Q: What does r²SCAN + SOC give for holes in Ni1 P4 Si3 (No. 121) (remark: The undoped crystal's own electrons and holes change the coefficient by 10 μV/K or more up to 10¹⁹ per cm³ at 600 K and up to 10²⁰ at 900 K, and the second set's often at heavier doping and lower temperature too. Those values hang on the gap, and on giving electrons and holes the same relaxation time. r2SCAN usually makes a gap too narrow. HSE06 gives these bands a gap of 0.90 eV)?
A: The thermopower at 600 K for a doping level of 1e+18 cm⁻³ is 196 μV K⁻¹, the thermopower at 600 K for a doping level of 1e+19 cm⁻³ is 414 μV K⁻¹, the thermopower at 600 K for a doping level of 1e+20 cm⁻³ is 255 μV K⁻¹ and the thermopower at 600 K for a doping level of 1e+21 cm⁻³ is 120 μV K⁻¹.

Task: estimate the HSE06 + SOC result for electrons in Cu1 In1 S4 Ti1 (No. 74).
Answer: thermopower at 600 K for a doping level of 1e+18 cm⁻³ -483 μV K⁻¹, thermopower at 600 K for a doping level of 1e+19 cm⁻³ -325 μV K⁻¹, thermopower at 600 K for a doping level of 1e+20 cm⁻³ -164 μV K⁻¹ and thermopower at 600 K for a doping level of 1e+21 cm⁻³ -58 μV K⁻¹

Q: What does r²SCAN + SOC give for holes in Cs2PtI6 (Fm-3m) (remark: The undoped crystal's own electrons and holes change the coefficient by 10 μV/K or more up to 10¹⁹ per cm³ at 600 K and up to 10²⁰ at 900 K, and the second set's often at heavier doping and lower temperature too. Those values, of which some even have their sign reversed, hang on the gap, and on giving electrons and holes the same relaxation time. r2SCAN usually makes a gap too narrow. HSE06 gives these bands a gap of 1.04 eV)?
A: The thermopower at 600 K for a doping level of 1e+18 cm⁻³ is -8 μV K⁻¹, the thermopower at 600 K for a doping level of 1e+19 cm⁻³ is 464 μV K⁻¹, the thermopower at 600 K for a doping level of 1e+20 cm⁻³ is 303 μV K⁻¹ and the thermopower at 600 K for a doping level of 1e+21 cm⁻³ is 144 μV K⁻¹.

Task: estimate the r²SCAN + SOC result for holes in MgSn2O3 (Pnma).
Answer: thermopower at 600 K for a doping level of 1e+18 cm⁻³ 577 μV K⁻¹, thermopower at 600 K for a doping level of 1e+19 cm⁻³ 379 μV K⁻¹, thermopower at 600 K for a doping level of 1e+20 cm⁻³ 187 μV K⁻¹ and thermopower at 600 K for a doping level of 1e+21 cm⁻³ 45 μV K⁻¹

Task: estimate the r²SCAN + SOC result for holes in H3 Tm1 (No. 165) (remark: The undoped crystal's own electrons and holes change the coefficient by 10 μV/K or more up to 10¹⁹ per cm³ at 300 K, up to 10²⁰ at 600 K and up to 10²⁰ at 900 K, and the second set's often at heavier doping and lower temperature too. Those values hang on the gap, and on giving electrons and holes the same relaxation time. r2SCAN can close a real gap. In the DFT code and without spin-orbit coupling, HSE06 gives these bands a gap of 0.12 eV).
Answer: thermopower at 600 K for a doping level of 1e+18 cm⁻³ 9 μV K⁻¹, thermopower at 600 K for a doping level of 1e+19 cm⁻³ 20 μV K⁻¹ and thermopower at 600 K for a doping level of 1e+20 cm⁻³ 72 μV K⁻¹

Task: estimate the HSE06 + SOC result for electrons in B4 Bi2 Ca1 O10 (No. 2).
Answer: thermopower at 600 K for a doping level of 1e+18 cm⁻³ -705 μV K⁻¹, thermopower at 600 K for a doping level of 1e+19 cm⁻³ -506 μV K⁻¹, thermopower at 600 K for a doping level of 1e+20 cm⁻³ -308 μV K⁻¹ and thermopower at 600 K for a doping level of 1e+21 cm⁻³ -104 μV K⁻¹

Task: estimate the r²SCAN + SOC result for holes in As2 O8 Sc1 Y1 (No. 119).
Answer: thermopower at 600 K for a doping level of 1e+18 cm⁻³ 822 μV K⁻¹, thermopower at 600 K for a doping level of 1e+19 cm⁻³ 623 μV K⁻¹, thermopower at 600 K for a doping level of 1e+20 cm⁻³ 426 μV K⁻¹ and thermopower at 600 K for a doping level of 1e+21 cm⁻³ 237 μV K⁻¹

Q: What does r²SCAN + SOC give for holes in Cu2 Hg1 Se3 Sn1 Te1 (No. 8) (remark: The undoped crystal's own electrons and holes change the coefficient by 10 μV/K or more up to 10²⁰ per cm³ at 300 K, up to 10²⁰ at 600 K and up to 10²⁰ at 900 K, and the second set's often at heavier doping and lower temperature too. Those values, of which some even have their sign reversed, hang on the overlap, and on giving electrons and holes the same relaxation time. r2SCAN can close a real gap)?
A: The thermopower at 600 K for a doping level of 1e+18 cm⁻³ is -39 μV K⁻¹, the thermopower at 600 K for a doping level of 1e+19 cm⁻³ is -23 μV K⁻¹, the thermopower at 600 K for a doping level of 1e+20 cm⁻³ is 104 μV K⁻¹ and the thermopower at 600 K for a doping level of 1e+21 cm⁻³ is 100 μV K⁻¹.

Task: estimate the r²SCAN + SOC result for electrons in BaAu2F12 (P-4m2).
Answer: thermopower at 600 K for a doping level of 1e+18 cm⁻³ -732 μV K⁻¹, thermopower at 600 K for a doping level of 1e+19 cm⁻³ -533 μV K⁻¹, thermopower at 600 K for a doping level of 1e+20 cm⁻³ -336 μV K⁻¹ and thermopower at 600 K for a doping level of 1e+21 cm⁻³ -146 μV K⁻¹

Task: estimate the r²SCAN + SOC result for electrons in Sc3TlC (Pm-3m) (remark: The undoped crystal's own electrons and holes change the coefficient by 10 μV/K or more up to 10²⁰ per cm³ at 300 K, up to 10²⁰ at 600 K and up to 10²¹ at 900 K, and the second set's often at heavier doping and lower temperature too. Those values, of which some even have their sign reversed, hang on the overlap, and on giving electrons and holes the same relaxation time. r2SCAN can close a real gap. HSE06 gives these bands no gap).
Answer: thermopower at 600 K for a doping level of 1e+18 cm⁻³ -2 μV K⁻¹, thermopower at 600 K for a doping level of 1e+19 cm⁻³ -6 μV K⁻¹, thermopower at 600 K for a doping level of 1e+20 cm⁻³ -46 μV K⁻¹ and thermopower at 600 K for a doping level of 1e+21 cm⁻³ -109 μV K⁻¹

Task: estimate the r²SCAN + SOC result for holes in Au1 Na1 O8 S2 (No. 14) (remark: The holes are so heavy that they may hop rather than move in bands, which the calculation assumes).
Answer: thermopower at 600 K for a doping level of 1e+18 cm⁻³ 788 μV K⁻¹, thermopower at 600 K for a doping level of 1e+19 cm⁻³ 590 μV K⁻¹, thermopower at 600 K for a doping level of 1e+20 cm⁻³ 392 μV K⁻¹ and thermopower at 600 K for a doping level of 1e+21 cm⁻³ 196 μV K⁻¹

Task: estimate the HSE06 + SOC result for electrons in La2N2Se (C2/c).
Answer: thermopower at 600 K for a doping level of 1e+18 cm⁻³ -636 μV K⁻¹, thermopower at 600 K for a doping level of 1e+19 cm⁻³ -442 μV K⁻¹, thermopower at 600 K for a doping level of 1e+20 cm⁻³ -269 μV K⁻¹ and thermopower at 600 K for a doping level of 1e+21 cm⁻³ -127 μV K⁻¹